r2SCAN-D4//ωB97X-D3(BJ) gives Al(CH₃)(NH₂)Cl + NH₃ → Al(NH₂)₂Cl + CH₄ (gas-phase protonolysis) (remark: the same calculation in ωB97M-V missed its lab check on activation energies) an enthalpy of the singlet transition state relative to the separated reactants at 298 K of 14.9 kJ/mol.
PW6B95-D3(BJ)//ωB97X-D3(BJ) predicts that SiF(NH₂)₃ + NH₃ → Si(NH₂)₄ + HF (gas-phase protonolysis) (remark: the same calculation in ωB97M-V missed its lab check on activation energies; the saddle lies below the separated products; part of the path wasn't followed, so the barrier may be higher) has an enthalpy of the singlet transition state relative to the separated reactants at 298 K of 94.0 kJ/mol.
CCSD(T)//ωB97X-D3(BJ) gives O + Ga(CH₃)₃ → OH + Ga(CH₂)(CH₃)₂ (abstraction, gas phase) (remark: the same calculation in ωB97M-V missed its lab check on activation energies; the saddle lies below the separated products; its basis overbinds saddles with such heavy atoms, so the barrier is probably too low) an activation enthalpy at 298 K relative to the separated reactants on the triplet surface of -49.5 kJ/mol.
PBE0-D3(BJ)//ωB97X-D3(BJ) predicts that the SiHI₂ + NH₃ abstraction channel of the gas-phase SiH₂I₂ + NH₂ reaction (remark: the same calculation in ωB97M-V missed its lab check on activation energies) has an enthalpy barrier at 298 K with respect to the free reactants on the doublet potential energy surface of -7.1 kJ/mol.
ωB97M-V//ωB97X-D3(BJ) predicts that the gas-phase abstraction Cu(P(CH3)3)(acac) + O → Cu(P(CH2)(CH3)2)(acac) + OH (acac: acetylacetonate) (remark: this method missed its lab check on activation energies; the saddle lies below the separated products) has an activation enthalpy at 298 K relative to the separated reactants on the triplet surface of -107.6 kJ/mol.
CCSD(T)//ωB97X-D3(BJ) gives CoCl₂ + HCOOH → Co(HCOO)Cl + HCl (gas-phase protonolysis) (remark: the same calculation in ωB97M-V missed its lab check on activation energies; its basis overbinds saddles with such heavy atoms, so the barrier is probably too low) a Δ‡H at 298 K (quartet path, vs. separated reactants) of -28.1 kJ/mol.
ωB97M-V//ωB97X-D3(BJ) gives the gas-phase protolysis Sc(Me-amd)3 + H2O2 → Sc(Me-amd)2(OOH) + HMe-amd (HMe-amd: N,N'-dimethylacetamidine, Me-amd: N,N'-dimethylacetamidinate) (remark: this method missed its lab check on activation energies; the saddle lies below the separated products) an enthalpy of the singlet transition state relative to the separated reactants at 298 K of -58.2 kJ/mol.
PW6B95-D3(BJ)//ωB97X-D3(BJ) gives the gas-phase silylation GeCl4 + Si2Cl6 → GeCl3SiCl3 + SiCl4 (remark: not checked against measurements) an enthalpy of the singlet transition state relative to the separated reactants at 298 K of 282.9 kJ/mol.